Computed values

According to r2SCAN+rVV10, trigonal Au3 Bi1 I6 (P-31m) has a formation energy per atom of -0.2 eV atom⁻¹. According to r2SCAN+rVV10, tetragonal Ca1 Ga2 Te4 (P4/nbm) has a magnetic moment per atom of 0.0 μB per atom. At the r2SCAN+rVV10 level, rutile ruthenium oxide shows a ρ_calc of 7.08 g/cc, a formation energy ΔE_cp relative to the most competing phases of -207 meV/atom, a cohesion energy of 5.37 eV atom⁻¹ and a Fermi-level density of states of 0.38 per eV per atom. In experiments on it, the density is 6970 kg/m³ (tetragonal, 298 K) and the cohesive energy is 5.02 eV per atom (heats of formation). According to PBE, orthorhombic Co3 Fe6 Ti1 (Cmmm) has a max. atomic moment of 2.63 Bohr magnetons, a net magnetization of 1.83 T, a Fermi-level spin polarization magnitude of 20 % and an E(lowest non-FM order) − E(FM) of 89 meV per magnetic atom. According to r2SCAN, LuScCo6B4 (P6/mmm) has a shear modulus μ of 144 GPa and an elastic modulus of 356 GPa. According to r2SCAN+rVV10, TlNiCl3 (P63/mmc) has a calculated electronic band gap of 2.3 eV. At the PBEsol, harmonic level, cubic Gd1 Hg1 Pt4 (F-43m) shows a lowest zone-centre optic phonon wavenumber calculated with PBEsol (negative when imaginary) of 37 cm-1, a highest Γ-point phonon frequency without LO-TO splitting (PBEsol) of 247 cm-1, a minimum phonon wavenumber over wave vectors that double the unit cell (DFT-PBEsol, negative when imaginary) of 30 cm-1, a PBEsol frequency of the most unstable phonon mode (negative, or 0 if no mode is unstable) of 0 cm-1, a PBEsol highest phonon frequency ω_max of 247 cm-1 and a mean vibrational frequency calculated with the PBEsol functional of 106 cm-1. According to r2SCAN+U fit to orders, Monte Carlo, trigonal potassium trifluorochromate(II) (P3_121) (transition: Curie) has a Curie point from a fit to magnetic orderings of 82 K. According to r2SCAN, orthorhombic As1 K2 O5 V1 (Pma2) has a magnetic moment per atom of 0.0 μB per atom. At the HSE06 level, Ba2CdWO6 (I4/m) shows a calculated electronic band gap of 4.7 eV. According to r2SCAN+U, hexagonal manganous oxide (P6_3/mmc) has a max. atomic moment of 4.25 Bohr magnetons and a net magnetization of 0.00 T. When MnO (Fm-3m) is measured, the ordered moment is 5 μB (for Mn, neutron diffraction). According to r2SCAN, tetragonal Cu1 Pd2 Pt1 (P4/nmm) has a ρ_calc of 13.72 g/cc, a cohesion energy of 4.52 eV atom⁻¹ and a Fermi-level density of states of 1.138 per eV per atom.